{"formula": "Ag6CaLa2", "sg": "No. 191", "xc": "r2SCAN", "Im ε_inter at ħω = 0.5 eV": 73, "Im ε_inter at ħω = 0.75 eV": 48, "Im ε_inter at ħω = 1 eV": 35, "Im ε_inter at ħω = 1.25 eV": 28, "Im ε_inter at ħω = 1.5 eV": 18, "Im ε_inter at ħω = 2 eV": 9.3}
{"formula": "B2Lu2Na2O10Te", "sg": "No. 14", "xc": "r2SCAN", "r2SCAN gap without SOC [eV]": 3.84}
{"formula": "F7O5V4", "sg": "No. 1", "xc": "r2SCAN+U", "n-type DOS effective mass [mₑ]": 5.8, "conduction-band effective DOS at room temperature [cm^-3]": 3.5e+20, "energy offset of the next same-spin conduction band [eV]": 0.10, "m_h* [mₑ]": 23, "hole density-of-states effective mass [mₑ]": 17, "effective DOS N_v (T = 300 K) [cm^-3]": 1.8e+21}
{"formula": "InPd2Ti2", "sg": "No. 136", "xc": "r2SCAN", "volume per atom [Å^3/atom]": 16.9}